| formula | symmetry | method | remark | computed energy gap [eV] |
|---|---|---|---|---|
| TiMoHf2O8 | Pm | HSE06 | not the ground state | 1.95 |